According to r2SCAN+rVV10, the band of the rock of CH3 bonded to N (the highest in wavenumber of 4 such; 2 modes per cell) at the reacting site after the step N-H* + HfCp(NMe2)3 → N-Hf(C5H5)(NMe2)2* + HNMe2 on (0001)-oriented β-Si₃N₄ with 6.0 NH₂ and 6.0 NH surface species per nm² (1.5 nm² surface cell) (remark: such values missed their lab check in r2SCAN+rVV10; the product may have lower forms) has a harmonic wavenumber of the band's lowest mode of 1262 cm-1 and a harmonic wavenumber of the band's highest mode of 1267 cm-1.
At the r2SCAN+rVV10 level, the band of the rock of CH3 bonded to O (4 modes per cell) at the reacting site after the step O-H* + SiPh(OMe)3 → O-SiPh(OMe)2* + MeOH on amorphous SiO2 with 4.1 OH per nm² (1.5 nm² cell) (remark: such values missed their lab check in r2SCAN+rVV10; one small patch, and a learned potential made the glass; the product may have lower forms) shows a harmonic wavenumber of the band's lowest mode of 1174 cm-1 and a harmonic wavenumber of the band's highest mode of 1206 cm-1.
According to r2SCAN+rVV10, the band of the bend of SiH bonded to three Si (6 modes per cell) at the reacting site after the step AsH3(g) → AsH2* + H* (at two bonded surface atoms (bare Si and bare Si)) on otherwise H-covered Si(110) (1.3 nm² cell) (remark: the product may have lower forms) has a harmonic wavenumber of the band's lowest mode of 610 cm-1 and a harmonic wavenumber of the band's highest mode of 654 cm-1.